Computed values

| Formula | Symmetry | Case | Method | Remark | Result |
|---|---|---|---|---|---|
| monoclinic hafnium dioxide | #14 | interstitial N atom (N_{i}), in the lowest form on its migration path | DFT-r2SCAN | not checked against measurements | lowest principal value of the elastic dipole (positive if it expands the crystal) (charge +3, Fermi level at the valence band top) 4.2 eV; middle principal value of the elastic dipole (positive if it expands the crystal) (charge +3, Fermi level at the valence band top) 11.1 eV; highest principal value of the elastic dipole (positive if it expands the crystal) (charge +3, Fermi level at the valence band top) 17.2 eV |
| 4H-carborundum | - | native C interstitial (C_{i}), in its lowest form at each charge | DD-r2SCAN | not checked against measurements | lowest principal value of the elastic dipole (positive if it expands the crystal) (charge +1, Fermi level at the valence band top) 7.7 eV; middle principal value of the elastic dipole (positive if it expands the crystal) (charge +1, Fermi level at the valence band top) 17.1 eV; highest principal value of the elastic dipole (positive if it expands the crystal) (charge +1, Fermi level at the valence band top) 27.2 eV |